According to r2SCAN+rVV10, AlN(10-10), with one NH2 on each top Al and one H on each top N, after replacing 1.1 NH2 per nm² by F (simulation cell with a 0.93 nm² cross-section parallel to the surface) (remark: from a provisional projection) has a mean ICOHP of the intact back bonds to N before the modification (surface Al bonded to 1 F of the added atoms) of -5.41 eV and a mean ICOHP of the intact back bonds to N after the modification (surface Al bonded to 1 F of the added atoms) of -5.62 eV.

At the r2SCAN+rVV10 level, GaN(0001) with every outermost Ga singly capped (OH:H₂O = 3:1), following OH → F ligand exchange at 1.0 nm⁻² (simulation cell with a 1.05 nm² cross-section parallel to the surface) (remark: from a provisional projection; the polar slab has an unscreened field; the starting surface has a lower form) shows a mean ICOHP of the intact back bonds to N before the modification (surface Ga bonded to 1 F of the added atoms) of -5.59 eV and a mean ICOHP of the intact back bonds to N after the modification (surface Ga bonded to 1 F of the added atoms) of -5.79 eV.

According to r2SCAN+rVV10, initially bare β-Si3N4(10-10), after adsorbing 2.3 HCl per nm² (1.32 nm² cell) (remark: a rebuilt layer, which a real surface needn't reach; from a provisional projection) has a mean ICOHP of the intact back bonds to N before the modification (surface Si bonded to 1 Cl of the added atoms) of -9.75 eV and a mean ICOHP of the intact back bonds to N after the modification (surface Si bonded to 1 Cl of the added atoms) of -8.10 eV.

At the r2SCAN+rVV10 level, initially bare TiN(100), after adsorbing 2.8 Br per nm² (0.71 nm² cell) (remark: from a provisional projection) shows a mean ICOHP of the intact back bonds to N before the modification (surface Ti bonded to 1 Br of the added atoms) of -3.52 eV and a mean ICOHP of the intact back bonds to N after the modification (surface Ti bonded to 1 Br of the added atoms) of -3.05 eV.